{"compound": "ZnNiFe4O8", "space_group": "R3m", "system": "at 600 K", "method": "r²SCAN+U", "κL,a [W/mK]": 3.3, "κ_lat (b axis) [W/mK]": 3.3, "lattice thermal conductivity κl in the c direction [W/mK]": 2.3}
{"compound": "trigonal Mg2Ni2Ta2O9", "space_group": "#165", "system": "at 300 K", "method": "r²SCAN+U", "κL [W/mK]": 8.1, "lattice thermal conductivity κ_pure of isotopically pure material [W/mK]": 8.1, "κ_lat (grain size 100 nm) [W/mK]": 4.4, "phonon thermal diffusivity [mm²/s]": 2.8, "constant-volume heat capacity [MJ/(m³ K)]": 2.93, "heat-capacity-weighted anharmonic linewidth-to-frequency ratio in percent": 1.9}
{"compound": "trigonal Cu2InCrO4", "space_group": "#164", "system": "at 300 K", "method": "r²SCAN+U", "κL,a [W/mK]": 28, "κ_lat (b axis) [W/mK]": 28, "lattice thermal conductivity κl in the c direction [W/mK]": 40}
{"compound": "orthorhombic K2VAs2", "space_group": "#72", "system": "at 300 K", "method": "r²SCAN+rVV10", "κL,a [W/mK]": 1.2, "κ_lat (b axis) [W/mK]": 0.99, "lattice thermal conductivity κl in the c direction [W/mK]": 4.3}
{"compound": "MnFeSbO6", "space_group": "P42nm", "system": "at 600 K", "method": "r²SCAN+U", "κL [W/mK]": 11, "lattice thermal conductivity κ_pure of isotopically pure material [W/mK]": 11, "κ_lat (grain size 100 nm) [W/mK]": 7.3, "phonon thermal diffusivity [mm²/s]": 3.0, "constant-volume heat capacity [MJ/(m³ K)]": 3.61, "heat-capacity-weighted anharmonic linewidth-to-frequency ratio in percent": 2.0}
{"compound": "monoclinic ZnAs2", "space_group": "#14", "system": "at 300 K", "method": "DFT-r2SCAN", "κL [W/mK]": 10, "lattice thermal conductivity κ_pure of isotopically pure material [W/mK]": 11, "κ_lat (grain size 100 nm) [W/mK]": 4.2, "phonon thermal diffusivity [mm²/s]": 6.2, "constant-volume heat capacity [MJ/(m³ K)]": 1.67, "heat-capacity-weighted anharmonic linewidth-to-frequency ratio in percent": 1.0}
{"compound": "trirutile CoSb2O6", "system": "at 600 K", "method": "r²SCAN+U", "κL,a [W/mK]": 11, "κ_lat (b axis) [W/mK]": 11, "lattice thermal conductivity κl in the c direction [W/mK]": 14}
{"compound": "rhombohedral SrNi3(CO3)4", "space_group": "#155", "system": "at 300 K", "method": "r²SCAN+U", "κL,a [W/mK]": 2.6, "κ_lat (b axis) [W/mK]": 2.6, "lattice thermal conductivity κl in the c direction [W/mK]": 3.0}
{"compound": "CuSc5S8", "space_group": "F-43m", "system": "at 300 K", "method": "DFT-r2SCAN", "κL [W/mK]": 4.2, "lattice thermal conductivity κ_pure of isotopically pure material [W/mK]": 4.2, "κ_lat (grain size 100 nm) [W/mK]": 2.5, "phonon thermal diffusivity [mm²/s]": 2.4, "constant-volume heat capacity [MJ/(m³ K)]": 1.77, "heat-capacity-weighted anharmonic linewidth-to-frequency ratio in percent": 2.0}
{"compound": "monoclinic ZrVO4", "space_group": "#12", "system": "at 300 K", "method": "r²SCAN+U", "κL [W/mK]": 6.1, "lattice thermal conductivity κ_pure of isotopically pure material [W/mK]": 6.1, "κ_lat (grain size 100 nm) [W/mK]": 4.3, "phonon thermal diffusivity [mm²/s]": 2.6, "constant-volume heat capacity [MJ/(m³ K)]": 2.36, "heat-capacity-weighted anharmonic linewidth-to-frequency ratio in percent": 2.7}
{"compound": "W3MoSe8", "space_group": "P-6m2", "system": "at 300 K", "method": "r²SCAN+rVV10", "κL [W/mK]": 37, "lattice thermal conductivity κ_pure of isotopically pure material [W/mK]": 41, "κ_lat (grain size 100 nm) [W/mK]": 15, "phonon thermal diffusivity [mm²/s]": 20, "constant-volume heat capacity [MJ/(m³ K)]": 1.85, "heat-capacity-weighted anharmonic linewidth-to-frequency ratio in percent": 0.23}
{"compound": "orthorhombic Sr3CaSe4", "space_group": "#65", "system": "at 600 K", "method": "r²SCAN+rVV10", "κL [W/mK]": 4.3, "lattice thermal conductivity κ_pure of isotopically pure material [W/mK]": 4.3, "κ_lat (grain size 100 nm) [W/mK]": 3.0, "phonon thermal diffusivity [mm²/s]": 3.0, "constant-volume heat capacity [MJ/(m³ K)]": 1.40, "heat-capacity-weighted anharmonic linewidth-to-frequency ratio in percent": 2.2}